Calculations on Ba2LuNbO6 (space group Fm-3m) with DD-r2SCANH with spin-orbit coupling yield a computed band gap E_g of 5.4 eV.

With r2SCAN, we obtain for KAlWO5 (space group P-3m1) a computed band gap E_g of 2.3 eV.